First-principles data

Calculations on the reaction O-H* + MoCl5 → O-MoCl4* + HCl at a full inhibitor layer of (dimethylamino)trimethylsilane (bound by SiMe3(NMe2) + H* → SiC3H9* + C2H7N; 0.7 per nm²) on methylated a-SiO2 (SiOCH model) with 2.8 Si-CH3 and 1.4 OH per nm² (1.45 nm² supercell, gas pressure 10 Pa) with transition-state theory on r²SCAN+rVV10 (remark: not checked against measurements; one patch of a glass that a learned potential made; the slab may have a lower form; with estimated vibrations) yield a lg(A/s⁻¹) for the forward reaction of the adsorbed reactant, T = 400 °C of 11.8 and a log10[k(400 °C)/s⁻¹] for the adsorbed precursor state reacting of -3.3.

Calculations on the reaction MoO2Cl2 → MoOCl2* + O* on Ru(0001), with a full layer of H in fcc hollows (1.01 nm² cell, gas at 10 Pa) with transition-state theory on r²SCAN+rVV10 (remark: this method missed its lab check on sticking probabilities; another reaction may be faster) yield a lg(A/s⁻¹) for the forward reaction of the adsorbed reactant, T = 250 °C of 11.5 and a log10[k(250 °C)/s⁻¹] for the adsorbed precursor state reacting of 2.5.